Calculated properties

1. HfTaV2O6 in R3, at 10 GPa: HSE06 calculated bandgap 0.00 eV